{"compound": "ordered Ga0.25Al0.75P0.25Sb0.5As0.25", "space_group": "Pm, No. 6", "method": "DFT (r2SCAN)", "lattice constant a [Å]": 6.808, "lattice constant b [Å]": 4.132, "lattice constant c [Å]": 7.169}
{"compound": "Na5CoSO2", "space_group": "P4/mmm, No. 123", "system": "neutral interstitial sodium (Na_{i}), calculated in a cell of 36 atoms", "method": "DFT (PBE)", "remark": "doubtful: the moment doesn't fit the electron count, so bands are partly filled on this k-mesh", "theoretical widest gap near the Fermi level [eV]": 0.484, "theoretical gap between filled and empty levels [eV]": 0.000}
{"compound": "BAlN2", "space_group": "Pmn21", "system": "(100) surface, 4.2 Å film", "method": "PBE0@PBE", "electron affinity [eV]": 2.24}
{"compound": "SnPtS4", "space_group": "P2/m, No. 10", "system": "nanosheet, 1-layer slab", "method": "PBE0@PBE", "theoretical band gap [eV]": 2.75}
{"compound": "Na2TaNbO6", "space_group": "P4mm", "method": "MACE-MPA-0 (machine-learned potential)", "elastic constant C44 [GPa]": 45.24, "highest zone-centre vibration of the computed cell [cm⁻¹]": 891.2, "Poisson's ratio (Hill average)": 0.294, "longitudinal speed of sound in a polycrystal [km/s]": 6.405, "transverse speed of sound in a polycrystal [km/s]": 3.460, "elastic Debye temperature [K]": 490.2}
{"compound": "AlCu", "system": "(110) slab, ca. 8 Å thick", "method": "MS2", "remark": "doubtful", "density of states within about 0.2 eV of the Fermi level [states/eV per atom]": 0.394}
{"compound": "BaSnPCl", "space_group": "R3m, No. 160", "system": "nanosheet, 4-layer stack", "method": "rev-vdW-DF2", "cleavage energy [J/m2]": 0.39}
{"compound": "CoAg", "system": "(11-20) slab, t_film ≈ 8 Å, surface ∥ parent {110}_cubic, outermost Ag → Rh", "method": "DFT-LDA", "density of states within about 0.2 eV of the Fermi level [states/eV per atom]": 1.386, "spin polarisation near the Fermi level [%]": -74.60, "largest spin moment on one atom [μB]": 1.937}
{"compound": "CaBe2Ge2", "space_group": "P4/nmm, No. 129", "system": "(100) slab, 10.1 Å thin film", "method": "PET-OMAD-S (machine-learned potential)", "surface energy [J/m2]": 0.97}
{"compound": "TiSiC2", "space_group": "P3m1, No. 156", "system": "substitutional phosphorus on the carbon site (PC) (site 6 of 6), 1 out of 24", "method": "DFT (PBEsol)", "substitution energy [eV]": 0.97}
{"compound": "CaMgHf2P4", "space_group": "P4/mmm", "system": "neutral Ca vacancy, 32-atom cell, from the pure elements", "method": "SevenNet-0 (machine-learned potential)", "formation energy [eV]": 3.02}
{"compound": "SnSb", "space_group": "Immm, No. 71", "method": "DFT (PBE)", "density of states within about 0.4 eV of the Fermi level [states/eV per atom]": 0.516, "Drude plasma energy (mean over directions) [eV]": 8.625, "resistivity times mean free path, ρλ (mean over directions) [10⁻¹⁶ Ω m²]": 9.257}
{"compound": "Td-WTe2", "system": "nanosheet, 1-layer slab", "method": "rVV10", "remark": "doubtful: it includes the strain energy of another functional's geometry", "formation energy [eV/atom]": 0.13}
{"compound": "CoNiSi2", "space_group": "P2_1, No. 4", "system": "(001) slab, 8.8 Å thin film", "method": "DFT (PBEsol)", "surface energy [J/m2]": 1.55}
{"compound": "ordered Hf0.5Zr0.125Ti0.375S2", "space_group": "P-3m1, No. 164", "method": "r2SCAN+D3(BJ)", "formation energy [eV/atom]": -1.75}
{"compound": "PbHfS3", "space_group": "Pnma, No. 62", "system": "(010) slab, 5.7 Å thin film", "method": "hybrid DFT (HSE06)", "theoretical band gap [eV]": 2.60}
{"compound": "Heusler Co2MnGa", "space_group": "Fm-3m, No. 225", "system": "substitutional titanium on the manganese site (TiMn), 1 out of 8", "method": "DFT (PBEsol)", "lattice constant a [Å]": 5.649, "mean distance from the doped site to its 8 nearest neighbours [Å]": 2.461, "change in volume per atom [%]": 0.862}
{"compound": "SnGe", "space_group": "P63mc", "method": "DFT (PBEsol)", "lattice constant a [Å]": 4.312, "lattice constant c [Å]": 7.090, "density [g/cm³]": 5.566, "mean distance to the nearest neighbour [Å]": 2.643, "mean distance from Sn to its 4 nearest neighbours [Å]": 2.647}
{"compound": "ordered CdSe0.4Te0.6", "space_group": "Cm, No. 8", "system": "(010) slab, 9.1 Å thin film", "method": "bond-order (force field)", "surface energy [J/m2]": 0.63}
{"compound": "CSi7", "space_group": "P-4m2", "system": "P substituting for C, 1 in 4", "method": "LAK", "density of states within about 0.4 eV of the Fermi level [states/eV per atom]": 0.097}
{"compound": "TaW2N3", "space_group": "P-6m2, No. 187", "system": "(11-20) slab, 8.7 Å thin film", "method": "rev-vdW-DF2", "work function [eV]": 4.72}
{"compound": "ordered Ta0.5Nb0.5N", "space_group": "P31m, No. 157", "method": "DFT (PBE)", "density of states within about 0.4 eV of the Fermi level [states/eV per atom]": 0.120}
{"compound": "corundum-type In2O3", "space_group": "R-3c, No. 167", "system": "(0001) slab, 9.7 Å thin film", "method": "PBE+D3(BJ)", "ionization energy [eV]": 6.52, "measured": "In2O3 (Ia-3): ionisation energy = 8.15 eV"}
{"compound": "InGa3Al2N6", "space_group": "Cm, No. 8", "method": "PET-OMat-S+D3(BJ) (machine-learned potential)", "formation energy [eV/atom]": -0.79}